DFT results

B2GP-PLYP-D3(BJ)//ωB97X-D3(BJ) gives the electron-impact fragmentation of SiHFCl$_2$ gas into the cation SiHCl$_2$⁺ and the atomic anion F⁻ (remark: not checked against measurements) a thermochemical onset at 0 K of 10.99 eV. PBE0-D3(BJ)//ωB97X-D3(BJ) predicts that gas-phase MoCl$_5$⁺ production via e⁻ + MoCl$_5$(OH) → MoCl$_5$⁺ + OH + 2e⁻ (remark: not checked against measurements) has a thermochemical onset at 0 K of 11.03 eV. r2SCAN-D4//ωB97X-D3(BJ) predicts that the gas-phase ion-pair formation e⁻ + GeH2(SMe2) → GeH(SMe2)⁺ + H⁻ + e⁻ (remark: not checked against measurements) has a thermochemical onset at 0 K of 8.58 eV. r2SCAN-D4//ωB97X-D3(BJ) gives the gas-phase dissociative electron attachment e⁻ + PMe2(NHtBu) → PMe2⁻ + NHtBu (remark: not checked against measurements) a thermochemical onset at 0 K of 2.47 eV. PBE0-D3(BJ)//ωB97X-D3(BJ) gives the gas-phase dissociative electron attachment e⁻ + IrCp(C4H6) → IrCp⁻ + 1,3-C4H6 (ligand: butadiene) (remark: not checked against measurements) a thermochemical onset at 0 K of 3.69 eV. r2SCAN-D4//ωB97X-D3(BJ) gives the gas-phase dissociative electron attachment e⁻ + CF3OH → CF3O⁻ + H (parent molecule: trifluoromethanol) (remark: not checked against measurements) a thermochemical onset at 0 K of 0.45 eV. B2GP-PLYP-D3(BJ)//ωB97X-D3(BJ) gives the gas-phase dissociative ionization e⁻ + CuO → Cu + O⁺ + 2 e⁻ (remark: not checked against measurements) a thermochemical onset at 0 K of 16.33 eV. PBE0-D3(BJ)//ωB97X-D3(BJ) gives the gas-phase dissociative electron attachment e⁻ + SeCl(OEt) → SeCl⁻ + OEt (remark: not checked against measurements; a structure keeps a stray imaginary mode) a thermochemical onset at 0 K of -0.15 eV. CCSD(T)//ωB97X-D3(BJ) gives the gas-phase dissociative ionization e⁻ + PtH → Pt⁺ + H + 2 e⁻ (remark: not checked against measurements) a thermochemical onset at 0 K of 12.34 eV. CCSD(T)//ωB97X-D3(BJ) gives the gas-phase ion-pair formation e⁻ + SiH2(OEt)2 → SiH(OEt)2⁺ + H⁻ + e⁻ (remark: not checked against measurements) a thermochemical onset at 0 K of 9.49 eV. B2GP-PLYP-D3(BJ)//ωB97X-D3(BJ) gives the gas-phase reaction e + GeBr$_4$ → GeBr$_3$ + Br⁺ + 2e (remark: not checked against measurements) a thermochemical onset at 0 K of 14.74 eV. CCSD(T)//ωB97X-D3(BJ) gives the gas-phase ion-pair formation e⁻ + AlMe2(OH2) → AlMe(OH2)⁺ + CH3⁻ + e⁻ (remark: not checked against measurements) a thermochemical onset at 0 K of 8.62 eV. CCSD(T)//ωB97X-D3(BJ) gives the gas-phase dissociative electron attachment e⁻ + Zr(NH2)(NMe2) → Zr(NH2) + NMe2⁻ (remark: not checked against measurements; a ground state's spin is unsure) a thermochemical onset at 0 K of 3.29 eV. CCSD(T)//ωB97X-D3(BJ) gives the gas-phase dissociative ionization e⁻ + SiF(NCO) → SiF⁺ + NCO + 2 e⁻ (remark: not checked against measurements) a thermochemical onset at 0 K of 12.29 eV. B2GP-PLYP-D3(BJ)//ωB97X-D3(BJ) gives the gas-phase ion-pair formation e⁻ + BMeF → BF⁺ + CH3⁻ + e⁻ (remark: not checked against measurements) a thermochemical onset at 0 K of 13.10 eV. B2GP-PLYP-D3(BJ)//ωB97X-D3(BJ) predicts that the gas-phase ion-pair formation e⁻ + HfH4 → HfH3⁺ + H⁻ + e⁻ (remark: not checked against measurements) has a thermochemical onset at 0 K of 10.12 eV.